DFT results

Q: What does r²SCAN give for BaWO3F2 (space group Pm)?
A: The electronic permittivity is 3.00, the lowest optical vibration at Γ is 60 cm⁻¹ and the highest vibration at Γ, with the longitudinal shift is 970 cm⁻¹.

Task: estimate the r2SCANh result for Li2Sn2Te3 (space group R-3m).
Answer: electronic permittivity 14.26, lowest optical vibration at Γ -15 cm⁻¹ and highest vibration at Γ, with the longitudinal shift 326 cm⁻¹